TiAlSe (space group No. 129), at the lattice parameters of ZrAlSe | DFT (r2SCAN) | electronic density of states near the Fermi level (within about 0.2 eV) 0.672 states/eV per atom
BaPdSbO6 (space group P312) | DFT (LDA) (remark: without LO-TO splitting) | maximum zone-center phonon frequency (no LO-TO splitting) 636 1/cm
FeRu$_{3}$Al$_{4}$ (space group No. 123) | DFT-PBEsol | magnetic moment 0.1 μ_B/atom
alpha-oxygen (O) | DFT (LDA) | magnetic moment 1.0 μ_B/atom
CuPt4Al5 (space group P4/m) | DFT-PBEsol | bulk modulus K 181 GPa
In$_{2}$Al$_{4}$N$_{3}$As$_{3}$ (space group No. 156), at the lattice parameters of In$_{2}$Al$_{4}$N$_{3}$P$_{3}$ | DFT (r2SCAN) | lowest q = 0 optical phonon frequency ν$_{opt}$ (minus sign if imaginary) 37.22 1/cm
Ca$_{3}$Sn$_{2}$PbTe$_{6}$ (space group No. 12), -0.5% isotropic strain within the (001) plane | DFT-PBEsol | calculated bandgap 0.4 eV
HfAgGa (space group P-6m2) | hybrid DFT (HSE06) | bulk modulus K 123 GPa
B$_{5}$PAsSb$_{3}$ (space group No. 160), -0.75% isotropic strain within the (10$\bar{1}$0) plane | DFT (r2SCAN) | atomic volume 16 A^3/atom
MgWRu$_{2}$ (space group No. 123) | hybrid DFT (HSE06) | calculated bandgap 0.0 eV
Ir2CuZn (space group P4mm) | DFT-PBEsol | room-temperature resistivity 21 μΩ-cm
TiNbZr$_{4}$Zn$_{6}$ (space group No. 139) | r2SCAN+rVV10 | atomic volume 17 A^3/atom